{"formula": "gaseous NiCpH", "case": "name: (cyclopentadienyl)hydridonickel", "xc": "G0W0@ωB97X-D3(BJ)//ωB97X-D3(BJ)", "remark": "not checked against measurements", "EB of occupied level 7 (numbered from the HOMO, degenerate levels grouped) [eV]": 10.1, "EB of occupied level 8 (numbered from the HOMO, degenerate levels grouped) [eV]": 10.9, "EB of occupied level 9 (numbered from the HOMO, degenerate levels grouped) [eV]": 11.3, "EB of occupied level 10 (numbered from the HOMO, degenerate levels grouped) [eV]": 11.9, "EB of occupied level 11 (numbered from the HOMO, degenerate levels grouped) [eV]": 12.8, "EB of occupied level 12 (numbered from the HOMO, degenerate levels grouped) [eV]": 13.0}
{"formula": "gaseous SiMe3(OEt)", "case": "name: ethoxytrimethylsilane", "xc": "G0W0@ωB97X-D3(BJ)//ωB97X-D3(BJ)", "EB of occupied level 7 (numbered from the HOMO, degenerate levels grouped) [eV]": 14.1, "EB of occupied level 8 (numbered from the HOMO, degenerate levels grouped) [eV]": 14.2, "EB of occupied level 9 (numbered from the HOMO, degenerate levels grouped) [eV]": 14.4, "EB of occupied level 10 (numbered from the HOMO, degenerate levels grouped) [eV]": 14.7, "EB of occupied level 11 (numbered from the HOMO, degenerate levels grouped) [eV]": 14.9, "EB of occupied level 12 (numbered from the HOMO, degenerate levels grouped) [eV]": 16.2}
{"formula": "gaseous Mn(MeCp)(CO)3", "case": "name: tricarbonyl(methylcyclopentadienyl)manganese", "xc": "G0W0@ωB97X-D3(BJ)//ωB97X-D3(BJ)", "remark": "not checked against measurements", "EB of occupied level 7 (numbered from the HOMO, degenerate levels grouped) [eV]": 14.4, "EB of occupied level 8 (numbered from the HOMO, degenerate levels grouped) [eV]": 15.0, "EB of occupied level 9 (numbered from the HOMO, degenerate levels grouped) [eV]": 15.1, "EB of occupied level 10 (numbered from the HOMO, degenerate levels grouped) [eV]": 15.4, "EB of occupied level 11 (numbered from the HOMO, degenerate levels grouped) [eV]": 15.7, "EB of occupied level 12 (numbered from the HOMO, degenerate levels grouped) [eV]": 16.0}
{"formula": "gaseous ZrEtCl3", "case": "name: trichloro(ethyl)zirconium", "xc": "G0W0@ωB97X-D3(BJ)//ωB97X-D3(BJ)", "remark": "not checked against measurements", "EB of occupied level 7 (numbered from the HOMO, degenerate levels grouped) [eV]": 13.6, "EB of occupied level 8 (numbered from the HOMO, degenerate levels grouped) [eV]": 15.1, "EB of occupied level 9 (numbered from the HOMO, degenerate levels grouped) [eV]": 15.8, "EB of occupied level 10 (numbered from the HOMO, degenerate levels grouped) [eV]": 20.4, "EB of occupied level 11 (numbered from the HOMO, degenerate levels grouped) [eV]": 24.3, "EB of occupied level 12 (numbered from the HOMO, degenerate levels grouped) [eV]": 24.5}
{"formula": "gaseous NiCl2(C2H4)", "case": "name: dichloro(ethylene)nickel", "xc": "G0W0@ωB97X-D3(BJ)//ωB97X-D3(BJ)", "remark": "not checked against measurements", "EB of occupied level 7 (numbered from the HOMO, degenerate levels grouped) [eV]": 11.6, "EB of occupied level 8 (numbered from the HOMO, degenerate levels grouped) [eV]": 11.7, "EB of occupied level 9 (numbered from the HOMO, degenerate levels grouped) [eV]": 11.9, "EB of occupied level 10 (numbered from the HOMO, degenerate levels grouped) [eV]": 11.9, "EB of occupied level 11 (numbered from the HOMO, degenerate levels grouped) [eV]": 12.0, "EB of occupied level 12 (numbered from the HOMO, degenerate levels grouped) [eV]": 12.1}
{"formula": "gaseous AlClBr", "case": "name: bromochloroaluminium", "xc": "G0W0@ωB97X-D3(BJ)//ωB97X-D3(BJ)", "remark": "not checked against measurements", "EB of occupied level 7 (numbered from the HOMO, degenerate levels grouped) [eV]": 15.1, "EB of occupied level 8 (numbered from the HOMO, degenerate levels grouped) [eV]": 24.2, "EB of occupied level 9 (numbered from the HOMO, degenerate levels grouped) [eV]": 25.2}
{"formula": "gaseous NF2Br", "case": "name: bromodifluoroamine", "xc": "G0W0@ωB97X-D3(BJ)//ωB97X-D3(BJ)", "EB of occupied level 7 (numbered from the HOMO, degenerate levels grouped) [eV]": 18.7, "EB of occupied level 8 (numbered from the HOMO, degenerate levels grouped) [eV]": 19.2}
{"formula": "gaseous GeCpCl3", "case": "name: trichloro(cyclopentadienyl)germane", "xc": "G0W0@ωB97X-D3(BJ)//ωB97X-D3(BJ)", "EB of occupied level 7 (numbered from the HOMO, degenerate levels grouped) [eV]": 13.6, "EB of occupied level 8 (numbered from the HOMO, degenerate levels grouped) [eV]": 14.1, "EB of occupied level 9 (numbered from the HOMO, degenerate levels grouped) [eV]": 14.2, "EB of occupied level 10 (numbered from the HOMO, degenerate levels grouped) [eV]": 14.4, "EB of occupied level 11 (numbered from the HOMO, degenerate levels grouped) [eV]": 15.0, "EB of occupied level 12 (numbered from the HOMO, degenerate levels grouped) [eV]": 17.7}
{"formula": "gaseous Mg(O2CH)", "case": "name: (formato)magnesium", "xc": "G0W0@ωB97X-D3(BJ)//ωB97X-D3(BJ)", "remark": "not checked against measurements", "EB of occupied level 7 (numbered from the HOMO, degenerate levels grouped) [eV]": 20.4, "EB of occupied level 8 (numbered from the HOMO, degenerate levels grouped) [eV]": 30.6, "EB of occupied level 9 (numbered from the HOMO, degenerate levels grouped) [eV]": 33.7}
{"formula": "gaseous IrF3(NH2)", "case": "name: amidotrifluoroiridium", "xc": "G0W0@ωB97X-D3(BJ)//ωB97X-D3(BJ)", "remark": "not checked against measurements", "EB of occupied level 7 (numbered from the HOMO, degenerate levels grouped) [eV]": 13.5, "EB of occupied level 8 (numbered from the HOMO, degenerate levels grouped) [eV]": 14.0, "EB of occupied level 9 (numbered from the HOMO, degenerate levels grouped) [eV]": 14.3, "EB of occupied level 10 (numbered from the HOMO, degenerate levels grouped) [eV]": 14.5, "EB of occupied level 11 (numbered from the HOMO, degenerate levels grouped) [eV]": 15.1, "EB of occupied level 12 (numbered from the HOMO, degenerate levels grouped) [eV]": 15.5}
{"formula": "gaseous Al(NH2)2", "case": "name: diamidoaluminium", "xc": "G0W0@ωB97X-D3(BJ)//ωB97X-D3(BJ)", "remark": "not checked against measurements", "EB of occupied level 7 (numbered from the HOMO, degenerate levels grouped) [eV]": 16.2, "EB of occupied level 8 (numbered from the HOMO, degenerate levels grouped) [eV]": 16.4, "EB of occupied level 9 (numbered from the HOMO, degenerate levels grouped) [eV]": 26.0}
{"formula": "gaseous OF", "case": "name: oxygen monofluoride", "xc": "G0W0@ωB97X-D3(BJ)//ωB97X-D3(BJ)", "remark": "not checked against measurements", "EB of occupied level 7 (numbered from the HOMO, degenerate levels grouped) [eV]": 20.1, "EB of occupied level 8 (numbered from the HOMO, degenerate levels grouped) [eV]": 29.5, "EB of occupied level 9 (numbered from the HOMO, degenerate levels grouped) [eV]": 31.2, "EB of occupied level 11 (numbered from the HOMO, degenerate levels grouped) [eV]": 41.3}
{"formula": "gaseous Zr(OtBu)2", "case": "name: bis(tert-butoxo)zirconium", "xc": "G0W0@ωB97X-D3(BJ)//ωB97X-D3(BJ)", "remark": "not checked against measurements; spin-contaminated", "EB of occupied level 7 (numbered from the HOMO, degenerate levels grouped) [eV]": 13.5, "EB of occupied level 8 (numbered from the HOMO, degenerate levels grouped) [eV]": 14.1, "EB of occupied level 9 (numbered from the HOMO, degenerate levels grouped) [eV]": 15.5, "EB of occupied level 10 (numbered from the HOMO, degenerate levels grouped) [eV]": 15.9, "EB of occupied level 11 (numbered from the HOMO, degenerate levels grouped) [eV]": 18.2, "EB of occupied level 12 (numbered from the HOMO, degenerate levels grouped) [eV]": 18.5}
{"formula": "gaseous GeH(NMe2)", "case": "name: (dimethylamido)hydridogermanium", "xc": "G0W0@ωB97X-D3(BJ)//ωB97X-D3(BJ)", "EB of occupied level 7 (numbered from the HOMO, degenerate levels grouped) [eV]": 15.5, "EB of occupied level 8 (numbered from the HOMO, degenerate levels grouped) [eV]": 15.7, "EB of occupied level 9 (numbered from the HOMO, degenerate levels grouped) [eV]": 17.3}
{"formula": "gaseous Ir(Me-amd)2", "case": "name: bis(N,N'-dimethylacetamidinato)iridium", "xc": "G0W0@ωB97X-D3(BJ)//ωB97X-D3(BJ)", "remark": "not checked against measurements", "EB of occupied level 7 (numbered from the HOMO, degenerate levels grouped) [eV]": 7.3, "EB of occupied level 8 (numbered from the HOMO, degenerate levels grouped) [eV]": 7.6, "EB of occupied level 9 (numbered from the HOMO, degenerate levels grouped) [eV]": 7.7, "EB of occupied level 10 (numbered from the HOMO, degenerate levels grouped) [eV]": 8.0, "EB of occupied level 11 (numbered from the HOMO, degenerate levels grouped) [eV]": 9.0, "EB of occupied level 12 (numbered from the HOMO, degenerate levels grouped) [eV]": 9.6}
{"formula": "gaseous AlMe(hfac)", "case": "name: (hexafluoroacetylacetonato)(methyl)aluminium", "xc": "G0W0@ωB97X-D3(BJ)//ωB97X-D3(BJ)", "remark": "not checked against measurements", "EB of occupied level 7 (numbered from the HOMO, degenerate levels grouped) [eV]": 14.3, "EB of occupied level 8 (numbered from the HOMO, degenerate levels grouped) [eV]": 14.6, "EB of occupied level 9 (numbered from the HOMO, degenerate levels grouped) [eV]": 14.7, "EB of occupied level 10 (numbered from the HOMO, degenerate levels grouped) [eV]": 14.8, "EB of occupied level 11 (numbered from the HOMO, degenerate levels grouped) [eV]": 15.1, "EB of occupied level 12 (numbered from the HOMO, degenerate levels grouped) [eV]": 15.1}
{"formula": "gaseous RuF", "case": "name: ruthenium monofluoride", "xc": "G0W0@ωB97X-D3(BJ)//ωB97X-D3(BJ)", "remark": "not checked against measurements", "EB of occupied level 7 (numbered from the HOMO, degenerate levels grouped) [eV]": 13.8, "EB of occupied level 8 (numbered from the HOMO, degenerate levels grouped) [eV]": 33.1}
{"formula": "gaseous RhI", "case": "name: rhodium monoiodide", "xc": "G0W0@ωB97X-D3(BJ)//ωB97X-D3(BJ)", "remark": "not checked against measurements", "EB of occupied level 7 (numbered from the HOMO, degenerate levels grouped) [eV]": 10.9, "EB of occupied level 8 (numbered from the HOMO, degenerate levels grouped) [eV]": 11.1, "EB of occupied level 9 (numbered from the HOMO, degenerate levels grouped) [eV]": 11.7, "EB of occupied level 10 (numbered from the HOMO, degenerate levels grouped) [eV]": 11.8, "EB of occupied level 11 (numbered from the HOMO, degenerate levels grouped) [eV]": 19.8}
{"formula": "gaseous AsH(vinyl)", "case": "name: hydrido(vinyl)arsenic", "xc": "G0W0@ωB97X-D3(BJ)//ωB97X-D3(BJ)", "remark": "not checked against measurements", "EB of occupied level 7 (numbered from the HOMO, degenerate levels grouped) [eV]": 14.3, "EB of occupied level 8 (numbered from the HOMO, degenerate levels grouped) [eV]": 16.0, "EB of occupied level 9 (numbered from the HOMO, degenerate levels grouped) [eV]": 18.1, "EB of occupied level 10 (numbered from the HOMO, degenerate levels grouped) [eV]": 18.4, "EB of occupied level 11 (numbered from the HOMO, degenerate levels grouped) [eV]": 20.1, "EB of occupied level 12 (numbered from the HOMO, degenerate levels grouped) [eV]": 20.6}
{"formula": "gaseous ZrCl3(NC4H8)", "case": "name: trichloro(pyrrolidino)zirconium", "xc": "G0W0@ωB97X-D3(BJ)//ωB97X-D3(BJ)", "remark": "not checked against measurements", "EB of occupied level 7 (numbered from the HOMO, degenerate levels grouped) [eV]": 12.3, "EB of occupied level 8 (numbered from the HOMO, degenerate levels grouped) [eV]": 12.4, "EB of occupied level 9 (numbered from the HOMO, degenerate levels grouped) [eV]": 12.7, "EB of occupied level 10 (numbered from the HOMO, degenerate levels grouped) [eV]": 12.9, "EB of occupied level 11 (numbered from the HOMO, degenerate levels grouped) [eV]": 13.2, "EB of occupied level 12 (numbered from the HOMO, degenerate levels grouped) [eV]": 14.0}
{"formula": "gaseous PBr2", "case": "name: phosphorus dibromide", "xc": "G0W0@ωB97X-D3(BJ)//ωB97X-D3(BJ)", "remark": "not checked against measurements", "EB of occupied level 7 (numbered from the HOMO, degenerate levels grouped) [eV]": 13.9, "EB of occupied level 8 (numbered from the HOMO, degenerate levels grouped) [eV]": 18.4, "EB of occupied level 9 (numbered from the HOMO, degenerate levels grouped) [eV]": 19.3, "EB of occupied level 10 (numbered from the HOMO, degenerate levels grouped) [eV]": 24.6, "EB of occupied level 11 (numbered from the HOMO, degenerate levels grouped) [eV]": 25.6}
{"formula": "gaseous CHI2", "case": "name: diiodomethyl radical", "xc": "G0W0@ωB97X-D3(BJ)//ωB97X-D3(BJ)", "remark": "not checked against measurements", "EB of occupied level 7 (numbered from the HOMO, degenerate levels grouped) [eV]": 13.3, "EB of occupied level 8 (numbered from the HOMO, degenerate levels grouped) [eV]": 14.4, "EB of occupied level 9 (numbered from the HOMO, degenerate levels grouped) [eV]": 14.8, "EB of occupied level 10 (numbered from the HOMO, degenerate levels grouped) [eV]": 18.9, "EB of occupied level 11 (numbered from the HOMO, degenerate levels grouped) [eV]": 19.5, "EB of occupied level 12 (numbered from the HOMO, degenerate levels grouped) [eV]": 21.7}
{"formula": "gaseous Pd(O2CH)", "case": "name: (formato)palladium", "xc": "G0W0@ωB97X-D3(BJ)//ωB97X-D3(BJ)", "remark": "not checked against measurements", "EB of occupied level 7 (numbered from the HOMO, degenerate levels grouped) [eV]": 11.0, "EB of occupied level 8 (numbered from the HOMO, degenerate levels grouped) [eV]": 11.2, "EB of occupied level 9 (numbered from the HOMO, degenerate levels grouped) [eV]": 11.4, "EB of occupied level 10 (numbered from the HOMO, degenerate levels grouped) [eV]": 11.8, "EB of occupied level 11 (numbered from the HOMO, degenerate levels grouped) [eV]": 12.1, "EB of occupied level 12 (numbered from the HOMO, degenerate levels grouped) [eV]": 12.4}
{"formula": "gaseous GeCl4(PMe3)", "case": "name: tetrachloro(trimethylphosphine)germanium", "xc": "G0W0@ωB97X-D3(BJ)//ωB97X-D3(BJ)", "EB of occupied level 7 (numbered from the HOMO, degenerate levels grouped) [eV]": 13.5, "EB of occupied level 8 (numbered from the HOMO, degenerate levels grouped) [eV]": 13.8, "EB of occupied level 9 (numbered from the HOMO, degenerate levels grouped) [eV]": 14.8, "EB of occupied level 10 (numbered from the HOMO, degenerate levels grouped) [eV]": 15.3, "EB of occupied level 11 (numbered from the HOMO, degenerate levels grouped) [eV]": 16.1, "EB of occupied level 12 (numbered from the HOMO, degenerate levels grouped) [eV]": 17.4}